Computed values

| compound | symmetry | system | theory | remark | result |
|---|---|---|---|---|---|
| Re | P63/mmc, hexagonal | free-standing 1.19 nm thick (10-10) film, 10 atomic layers thick, outermost Re layer on each side 0.80 Å from the subsurface layer before relaxation | RPBE on rescaled r²SCAN geometries | this method missed its lab check on elements' work functions | work function 4.55 eV |
| RhAl | Pm-3m | free-standing 5.05 nm thick (110) film, 24 atomic layers | DFT (r2SCAN) | this method missed its lab check on elements' work functions | work function 4.94 eV |
| an adlayer of atomic Al on Rh(100) | - | 1.16 nm² cell | rev-vdW-DF2 | - | work function (6.9 per nm²) 3.99 eV; mean Bader charge per adsorbate (6.9 per nm²) 1.29 e; work function (8.6 per nm²) 3.93 eV; mean Bader charge per adsorbate (8.6 per nm²) 1.31 e; work function (10.3 per nm²) 4.17 eV; mean Bader charge per adsorbate (10.3 per nm²) 1.27 e |
| TiSi2 | Fddd, orthorhombic | free-standing 0.87 nm thick (111) film, cell setting a shortest and c longest, 14 layers thick, Si termination top and bottom with the cut 0.28 Å above the next Si layer, ordered adsorbed H at 4.4 nm⁻² on the top side only | RPBE on rescaled r²SCAN geometries | this method missed its lab check on elements' work functions | work function (mean of the top and bottom faces) 4.68 eV |
| NbP | I41md, tetragonal | free-standing 0.67 nm thick (100) film, 4 layers of atoms, upper face decorated with ordered chlorine adatoms at an areal density of 2.6 nm⁻² | PBEsol on rescaled r²SCAN geometries | this method missed its lab check on elements' work functions | work function (mean of the top and bottom faces) 4.61 eV |
| CH3O adlayer/Al-terminated D0₂₃-ZrAl3(110) | - | cell cross-section 1.47 nm^2 | rev-vdW-DF2 | the surface itself rearranges | work function (8.2 per nm²) 2.15 eV; mean Bader charge per adsorbate (8.2 per nm²) -0.95 e; work function (10.9 per nm²) 2.75 eV; mean Bader charge per adsorbate (10.9 per nm²) -0.92 e |
| Br adsorbed on clean Mo(211), coverage 12.4 nm⁻² | - | 0.97 nm^2 surface supercell | r²SCAN+rVV10 | a rebuilt layer, which a real surface needn't reach; r2SCAN+rVV10's magnetism here may be an artefact; this method missed its lab check on level shifts | work function 5.99 eV; change in work function from the unmodified surface 1.79 eV |
| W | Im-3m | free-standing 4.94 nm thick (110) film, 22 atomic layers | DFT (r2SCAN) | this method missed its lab check on elements' work functions | work function 4.86 eV |
| atomic carbon adlayer on the θ-CuAl2(101) surface with Al/Cu termination | - | cell cross-section 1.41 nm^2 | rev-vdW-DF2 | the surface itself rearranges | work function (0.7 per nm²) 4.56 eV; mean Bader charge per adsorbate (0.7 per nm²) -2.64 e |
| CH3C on Ir(100) | - | cell cross-section 1.19 nm^2 | rev-vdW-DF2 | at best metastable in rev-vdW-DF2; a forced packing, past saturation | work function (11.8 per nm²) 2.86 eV; mean Bader charge per adsorbate (11.8 per nm²) -0.30 e |
| Nb3Al | Pm-3n, cubic | free-standing 0.83 nm diameter [100] nanowire, wire stoichiometry Al4Nb12, 16 atoms in the 1D unit cell | DFT (r2SCAN) | this method missed its lab check on elements' work functions; magnetic here, unlike the bulk, perhaps spuriously | work function 3.92 eV |
| Ta2N | P-3m1, trigonal | free-standing 1.87 nm thick (01-11) film, 24 atomic layers thick, Ta surface and N subsurface layers on each side, 0.18 Å apart before relaxation | PBEsol on rescaled r²SCAN geometries | this method missed its lab check on elements' work functions | work function 3.92 eV |
| Ta2Si | I4/mcm, tetragonal | free-standing 0.49 nm diameter [001] nanowire, wire stoichiometry Ta4Si2, 6 atoms in the 1D unit cell | PBEsol on rescaled r²SCAN geometries | this method missed its lab check on elements' work functions; counted from a Fermi level inside its gap; run without spin, though it may be magnetic | work function 4.22 eV |
| TiAl | P4/mmm, tetragonal | free-standing 1.83 nm thick (110) film, 13 atomic layers thick, Al-terminated on both sides, indices refer to the four-atom unit cell | RPBE on rescaled r²SCAN geometries | this method missed its lab check on elements' work functions | work function 4.06 eV |
| Pd2Al3 | P-3m1, trigonal | free-standing 1.03 nm diameter [10-10] nanowire, wire stoichiometry Al22Pd16, 38 atoms in the 1D unit cell | RPBE on rescaled r²SCAN geometries | this method missed its lab check on elements' work functions | work function 4.23 eV |
| HfSi2 | Cmcm, orthorhombic | free-standing 1.09 nm thick (001) film, 6-layer slab | PBEsol on rescaled r²SCAN geometries | this method missed its lab check on elements' work functions | work function 4.35 eV |
| Al-terminated NiAl(100) with an adlayer of CN | - | cell cross-section 1.0 nm^2 | rev-vdW-DF2 | - | work function (9.0 per nm²) 7.78 eV; mean Bader charge per adsorbate (9.0 per nm²) -0.89 e |
| AuAl2 | Fm-3m | free-standing 2.34 nm thick (110) film, 11 atomic layers | DFT (r2SCAN) | this method missed its lab check on elements' work functions | work function 4.63 eV |
| Co | Fm-3m, cubic | free-standing 0.47 nm diameter [111] nanowire, 10 atoms/cell | r²SCAN on rescaled PBEsol geometries | this method missed its lab check on elements' work functions; partly reconstructed from the ideal cut; the density wasn't fully converged | work function 4.15 eV |
| N-adsorbed NiSi(010) (3.5 atoms/nm² on the bare surface, Pnma setting with b shortest) | - | 1.13 nm^2 surface supercell | rev-vdW-DF2//r²SCAN+rVV10 | a rebuilt layer, which a real surface needn't reach; the starting surface has a lower form | work function 4.91 eV; change in work function from the unmodified surface 0.04 eV |
| OsSi | Pm-3m | free-standing 0.48 nm diameter [110] nanowire, 6 atoms per repeat, as Os3Si3 | PBEsol on rescaled r²SCAN geometries | this method missed its lab check on elements' work functions; partly reconstructed from the ideal cut; counted from a Fermi level inside its gap | work function 4.60 eV |
| TaN | Fm-3m, cubic | free-standing 0.65 nm diameter [111] nanowire, wire stoichiometry Ta12N12, 24 atoms in the 1D unit cell | DFT (r2SCAN) | this method missed its lab check on elements' work functions; partly reconstructed from the ideal cut; magnetic here, unlike the bulk, perhaps spuriously; counted from a Fermi level inside its gap | work function 3.42 eV |
| CN overlayer on RuAl(110) with both Al and Ru exposed | - | cell cross-section 1.01 nm^2 | rev-vdW-DF2 | - | work function (1.0 per nm²) 5.07 eV; mean Bader charge per adsorbate (1.0 per nm²) -1.24 e; work function (3.0 per nm²) 5.64 eV; mean Bader charge per adsorbate (3.0 per nm²) -1.02 e; work function (3.9 per nm²) 5.77 eV; mean Bader charge per adsorbate (3.9 per nm²) -1.03 e |
| Os2Al3 | I4/mmm, tetragonal | free-standing 0.63 nm diameter [110] nanowire, wire stoichiometry Al6Os4, 10 atoms in the 1D unit cell | RPBE on rescaled r²SCAN geometries | this method missed its lab check on elements' work functions | work function 4.05 eV |
| Al3Ti | I4/mmm | free-standing 1.83 nm thick (101) film, D022 structure, 21 atomic layers, both faces Al-terminated and cut 0.87 Å above the next Al layer | RPBE on rescaled r²SCAN geometries | this method missed its lab check on elements' work functions | work function 3.96 eV |
| Cu3Al | Pmmn, orthorhombic | free-standing 0.63 nm thick (100) film, 3-layer slab, cell setting with a shorter than b | RPBE on rescaled r²SCAN geometries | this method missed its lab check on elements' work functions | work function 4.55 eV |
| clean Pd(100) surface | - | 1.21 nm^2 surface supercell | rev-vdW-DF2//r²SCAN+rVV10 | its electronic state is in doubt; r2SCAN+rVV10's magnetism here may be an artefact | work function 5.39 eV |
| initially bare ZrN(100), after adsorbing 4.8 H per nm² | - | 0.84 nm² cell | RPBE//r²SCAN+rVV10 | a rebuilt layer, which a real surface needn't reach | work function 3.54 eV; change in work function from the unmodified surface 1.42 eV |
| NbAs | I41md, tetragonal | free-standing 0.69 nm thick (100) film, 4 layers of atoms, upper face decorated with ordered fluorine adatoms at an areal density of 2.4 nm⁻² | RPBE on rescaled r²SCAN geometries | this method missed its lab check on elements' work functions | work function (mean of the top and bottom faces) 4.36 eV |
| one Re atom on free-standing graphene with a divacancy whose 4 rim atoms are replaced by N and O in turn | - | where it lands, in a periodic sheet of 70 atoms | r²SCAN+rVV10 | - | work function (on the atom's side) 4.15 eV |
| CoAl | Pm-3m, cubic | free-standing 1.47 nm diameter [111] nanowire, wire stoichiometry Al37Co37, 74 atoms in the 1D unit cell | DFT (PBEsol) | this method missed its lab check on elements' work functions | work function 4.75 eV |
| SiCl overlayer on Ti5Si3(0001) with both Si and Ti exposed | - | cell cross-section 1.44 nm^2 | rev-vdW-DF2 | at best metastable in rev-vdW-DF2 | work function (6.9 per nm²) 5.46 eV; mean Bader charge per adsorbate (6.9 per nm²) -0.36 e; work function (9.0 per nm²) 5.52 eV; mean Bader charge per adsorbate (9.0 per nm²) -0.28 e |